DFT results

[transition-state theory on r2SCAN+rVV10] hydroxylated monoclinic HfO2(-111) slab with a terminal OH density of 2.3 nm⁻² and a bridging OH density of 2.3 nm⁻², reaction C4H9S* + H* → BuSH at a full inhibitor layer of butanethiol (bound by BuSH + OH* → C4H9S* + H2O; 3.8 per nm²), supercell area of 1.31 nm² (remark: this method missed its lab check on layers' densities and losses): Arrhenius activation energy for product desorption into the gas phase at 250 °C = 1.17 eV, log10 A (s⁻¹) for desorption of the gaseous product at 250 °C = 18.0, common logarithm of k_des in s⁻¹ for the volatile product at 250 °C = 6.7
[transition-state theory on r2SCAN+rVV10] TiN(100) (clean surface), reaction [C2H5S]* + MoCl5 → Cl* + [C2H5S]MoCl4* at a full inhibitor layer of diethyl disulfide (bound by Et2S2 → 2 C2H5S*; 2.8 per nm²), less one molecule per cell,, at a gas pressure of 10 Pa, in a 1.78 nm² simulation cell (remark: not checked against measurements; from a constrained structure, not a true saddle; in the adsorbed product the ligand only bridges to the surface; with estimated vibrations): log10 of the backward rate constant (s⁻¹) at 400 °C = 11.8